1. orthorhombic BiO(NO₃) in Aem2, electrons as charge carriers: HSE06 + spin-orbit coupling thermoelectric power at 300 K and a carrier density of 1e+18 cm⁻³ -636 μV K⁻¹, thermoelectric power at 300 K and a carrier density of 1e+19 cm⁻³ -437 μV K⁻¹, thermoelectric power at 300 K and a carrier density of 1e+20 cm⁻³ -240 μV K⁻¹, thermoelectric power at 300 K and a carrier density of 1e+21 cm⁻³ -50 μV K⁻¹
2. orthorhombic Ba₃SiO in Pnma, holes: r²SCAN + spin-orbit coupling (remark: The undoped crystal's own electrons and holes change the coefficient by 10 μV/K or more up to 10¹⁹ per cm³ at 600 K and up to 10²⁰ at 900 K, and the second set's often at heavier doping and lower temperature too. Those values, of which some even have their sign reversed, hang on the gap, and on giving electrons and holes the same relaxation time. r2SCAN usually makes a gap too narrow. HSE06 gives these bands a gap of 0.60 eV) thermoelectric power at 300 K and a carrier density of 1e+18 cm⁻³ 582 μV K⁻¹, thermoelectric power at 300 K and a carrier density of 1e+19 cm⁻³ 385 μV K⁻¹, thermoelectric power at 300 K and a carrier density of 1e+20 cm⁻³ 196 μV K⁻¹, thermoelectric power at 300 K and a carrier density of 1e+21 cm⁻³ 61 μV K⁻¹
3. pyrite-type PtP₂ in Pa3̄, electrons as charge carriers: HSE06 + spin-orbit coupling thermoelectric power at 300 K and a carrier density of 1e+18 cm⁻³ -468 μV K⁻¹, thermoelectric power at 300 K and a carrier density of 1e+19 cm⁻³ -282 μV K⁻¹, thermoelectric power at 300 K and a carrier density of 1e+20 cm⁻³ -161 μV K⁻¹, thermoelectric power at 300 K and a carrier density of 1e+21 cm⁻³ -95 μV K⁻¹
4. tetragonal BaSi₂P₂ in P4₂mc, electrons as charge carriers: r²SCAN + spin-orbit coupling (remark: The undoped crystal's own electrons and holes change the coefficient by 10 μV/K or more up to 10¹⁸ per cm³ at 900 K, and the second set's often at heavier doping and lower temperature too. Those values hang on the gap, and on giving electrons and holes the same relaxation time. r2SCAN usually makes a gap too narrow. HSE06 gives these bands a gap of 1.33 eV) thermoelectric power at 300 K and a carrier density of 1e+18 cm⁻³ -550 μV K⁻¹, thermoelectric power at 300 K and a carrier density of 1e+19 cm⁻³ -354 μV K⁻¹, thermoelectric power at 300 K and a carrier density of 1e+20 cm⁻³ -175 μV K⁻¹, thermoelectric power at 300 K and a carrier density of 1e+21 cm⁻³ -46 μV K⁻¹
5. monoclinic TiGeTe₆ in C2/m, electrons as charge carriers: HSE06 + spin-orbit coupling thermoelectric power at 300 K and a carrier density of 1e+18 cm⁻³ -460 μV K⁻¹, thermoelectric power at 300 K and a carrier density of 1e+19 cm⁻³ -274 μV K⁻¹, thermoelectric power at 300 K and a carrier density of 1e+20 cm⁻³ -141 μV K⁻¹, thermoelectric power at 300 K and a carrier density of 1e+21 cm⁻³ -26 μV K⁻¹
6. monoclinic Sn₂OF₅ in C2/m, holes: HSE06 + spin-orbit coupling thermoelectric power at 300 K and a carrier density of 1e+18 cm⁻³ 709 μV K⁻¹, thermoelectric power at 300 K and a carrier density of 1e+19 cm⁻³ 511 μV K⁻¹, thermoelectric power at 300 K and a carrier density of 1e+20 cm⁻³ 314 μV K⁻¹, thermoelectric power at 300 K and a carrier density of 1e+21 cm⁻³ 125 μV K⁻¹
7. SrV2O6 in P-31m, holes: r²SCAN + spin-orbit coupling thermoelectric power at 300 K and a carrier density of 1e+18 cm⁻³ 646 μV K⁻¹, thermoelectric power at 300 K and a carrier density of 1e+19 cm⁻³ 451 μV K⁻¹, thermoelectric power at 300 K and a carrier density of 1e+20 cm⁻³ 278 μV K⁻¹, thermoelectric power at 300 K and a carrier density of 1e+21 cm⁻³ 147 μV K⁻¹
8. cubic AuIn₅S₈ in F4̄3m, holes: HSE06 + spin-orbit coupling thermoelectric power at 300 K and a carrier density of 1e+18 cm⁻³ 737 μV K⁻¹, thermoelectric power at 300 K and a carrier density of 1e+19 cm⁻³ 538 μV K⁻¹, thermoelectric power at 300 K and a carrier density of 1e+20 cm⁻³ 340 μV K⁻¹, thermoelectric power at 300 K and a carrier density of 1e+21 cm⁻³ 142 μV K⁻¹
9. monoclinic GaAl₂Sb₃ in Cc, electrons as charge carriers: HSE06 + spin-orbit coupling thermoelectric power at 300 K and a carrier density of 1e+18 cm⁻³ -544 μV K⁻¹, thermoelectric power at 300 K and a carrier density of 1e+19 cm⁻³ -348 μV K⁻¹, thermoelectric power at 300 K and a carrier density of 1e+20 cm⁻³ -166 μV K⁻¹, thermoelectric power at 300 K and a carrier density of 1e+21 cm⁻³ -49 μV K⁻¹
10. KLiO in Cmce, electrons: r²SCAN + spin-orbit coupling thermoelectric power at 300 K and a carrier density of 1e+18 cm⁻³ -398 μV K⁻¹, thermoelectric power at 300 K and a carrier density of 1e+19 cm⁻³ -208 μV K⁻¹, thermoelectric power at 300 K and a carrier density of 1e+20 cm⁻³ -66 μV K⁻¹
11. cubic Zn₂Ti₃O₈ in P4₃32, holes: HSE06 + spin-orbit coupling thermoelectric power at 300 K and a carrier density of 1e+18 cm⁻³ 714 μV K⁻¹, thermoelectric power at 300 K and a carrier density of 1e+19 cm⁻³ 516 μV K⁻¹, thermoelectric power at 300 K and a carrier density of 1e+20 cm⁻³ 319 μV K⁻¹, thermoelectric power at 300 K and a carrier density of 1e+21 cm⁻³ 131 μV K⁻¹
12. monoclinic TmNbO₄ in C2/c, electrons as charge carriers: HSE06 thermoelectric power at 300 K and a carrier density of 1e+18 cm⁻³ -663 μV K⁻¹, thermoelectric power at 300 K and a carrier density of 1e+19 cm⁻³ -465 μV K⁻¹, thermoelectric power at 300 K and a carrier density of 1e+20 cm⁻³ -273 μV K⁻¹, thermoelectric power at 300 K and a carrier density of 1e+21 cm⁻³ -119 μV K⁻¹
13. cubic Tl₃VSe₄ in I4̄3m, holes: r²SCAN + spin-orbit coupling thermoelectric power at 300 K and a carrier density of 1e+18 cm⁻³ 717 μV K⁻¹, thermoelectric power at 300 K and a carrier density of 1e+19 cm⁻³ 519 μV K⁻¹, thermoelectric power at 300 K and a carrier density of 1e+20 cm⁻³ 322 μV K⁻¹, thermoelectric power at 300 K and a carrier density of 1e+21 cm⁻³ 133 μV K⁻¹
14. monoclinic ordered Ba₀.₅Sr₀.₅O₂ in C2/m, holes: r²SCAN + spin-orbit coupling thermoelectric power at 300 K and a carrier density of 1e+18 cm⁻³ 715 μV K⁻¹, thermoelectric power at 300 K and a carrier density of 1e+19 cm⁻³ 516 μV K⁻¹, thermoelectric power at 300 K and a carrier density of 1e+20 cm⁻³ 319 μV K⁻¹, thermoelectric power at 300 K and a carrier density of 1e+21 cm⁻³ 134 μV K⁻¹
15. tetragonal BiOS in I4/mmm, holes: HSE06 + spin-orbit coupling thermoelectric power at 300 K and a carrier density of 1e+18 cm⁻³ 671 μV K⁻¹, thermoelectric power at 300 K and a carrier density of 1e+19 cm⁻³ 472 μV K⁻¹, thermoelectric power at 300 K and a carrier density of 1e+20 cm⁻³ 276 μV K⁻¹, thermoelectric power at 300 K and a carrier density of 1e+21 cm⁻³ 92 μV K⁻¹
16. tetragonal Cs₂HgO₂ in I4/mmm, electrons as charge carriers: r²SCAN + spin-orbit coupling thermoelectric power at 300 K and a carrier density of 1e+18 cm⁻³ -630 μV K⁻¹, thermoelectric power at 300 K and a carrier density of 1e+19 cm⁻³ -432 μV K⁻¹, thermoelectric power at 300 K and a carrier density of 1e+20 cm⁻³ -242 μV K⁻¹, thermoelectric power at 300 K and a carrier density of 1e+21 cm⁻³ -101 μV K⁻¹
17. monoclinic Cu₂ZnSiTeS₃ in Cm, electrons as charge carriers: r²SCAN + spin-orbit coupling thermoelectric power at 300 K and a carrier density of 1e+18 cm⁻³ -324 μV K⁻¹, thermoelectric power at 300 K and a carrier density of 1e+19 cm⁻³ -156 μV K⁻¹, thermoelectric power at 300 K and a carrier density of 1e+20 cm⁻³ -71 μV K⁻¹
18. tetragonal PrOBr in P4/nmm, electrons as charge carriers: r²SCAN + spin-orbit coupling thermoelectric power at 300 K and a carrier density of 1e+18 cm⁻³ -658 μV K⁻¹, thermoelectric power at 300 K and a carrier density of 1e+19 cm⁻³ -461 μV K⁻¹, thermoelectric power at 300 K and a carrier density of 1e+20 cm⁻³ -273 μV K⁻¹, thermoelectric power at 300 K and a carrier density of 1e+21 cm⁻³ -108 μV K⁻¹
19. BaAl2Si2O8 in P-3, electrons: HSE06 + spin-orbit coupling thermoelectric power at 300 K and a carrier density of 1e+18 cm⁻³ -401 μV K⁻¹, thermoelectric power at 300 K and a carrier density of 1e+19 cm⁻³ -210 μV K⁻¹, thermoelectric power at 300 K and a carrier density of 1e+20 cm⁻³ -67 μV K⁻¹
20. tetragonal Mg₂HgZnS₄ in I4̄2m, holes: r²SCAN + spin-orbit coupling thermoelectric power at 300 K and a carrier density of 1e+18 cm⁻³ 617 μV K⁻¹, thermoelectric power at 300 K and a carrier density of 1e+19 cm⁻³ 421 μV K⁻¹, thermoelectric power at 300 K and a carrier density of 1e+20 cm⁻³ 236 μV K⁻¹, thermoelectric power at 300 K and a carrier density of 1e+21 cm⁻³ 96 μV K⁻¹
21. Bi2MgHfO6 in R3, electrons: r²SCAN + spin-orbit coupling thermoelectric power at 300 K and a carrier density of 1e+18 cm⁻³ -552 μV K⁻¹, thermoelectric power at 300 K and a carrier density of 1e+19 cm⁻³ -356 μV K⁻¹, thermoelectric power at 300 K and a carrier density of 1e+20 cm⁻³ -172 μV K⁻¹, thermoelectric power at 300 K and a carrier density of 1e+21 cm⁻³ -49 μV K⁻¹
22. tetragonal AgAlGeO₄ in I4̄, electrons as charge carriers: r²SCAN + spin-orbit coupling thermoelectric power at 300 K and a carrier density of 1e+18 cm⁻³ -377 μV K⁻¹, thermoelectric power at 300 K and a carrier density of 1e+19 cm⁻³ -189 μV K⁻¹, thermoelectric power at 300 K and a carrier density of 1e+20 cm⁻³ -57 μV K⁻¹
23. CsGaS₂-mC16 in C2/c, holes: r²SCAN + spin-orbit coupling thermoelectric power at 300 K and a carrier density of 1e+18 cm⁻³ 670 μV K⁻¹, thermoelectric power at 300 K and a carrier density of 1e+19 cm⁻³ 471 μV K⁻¹, thermoelectric power at 300 K and a carrier density of 1e+20 cm⁻³ 274 μV K⁻¹, thermoelectric power at 300 K and a carrier density of 1e+21 cm⁻³ 96 μV K⁻¹
24. rhombohedral Ag₃SeO₃F₃ in R3, electrons as charge carriers: r²SCAN + spin-orbit coupling (remark: The undoped crystal's own electrons and holes change the coefficient by 10 μV/K or more up to 10¹⁹ per cm³ at 300 K, up to 10²⁰ at 600 K and up to 10²⁰ at 900 K, and the second set's often at heavier doping and lower temperature too. Those values hang on the overlap, and on giving electrons and holes the same relaxation time. r2SCAN can close a real gap. HSE06 gives these bands a gap of 0.95 eV) thermoelectric power at 300 K and a carrier density of 1e+18 cm⁻³ -32 μV K⁻¹, thermoelectric power at 300 K and a carrier density of 1e+19 cm⁻³ -34 μV K⁻¹, thermoelectric power at 300 K and a carrier density of 1e+20 cm⁻³ -45 μV K⁻¹